Computed values

According to GGA-PBEsol, Ta8CoNi3 [P422] has a density of states within about 0.4 eV of the Fermi energy of 0.914 states/eV per atom. At the r²SCAN level, ruthenium-site silver (Ag_Ru) in TiRu2Al [P4/mmm] (12.5% Ag doping) (remark: doubtful) shows a density of states within about 0.4 eV of the Fermi energy of 0.253 states/eV per atom.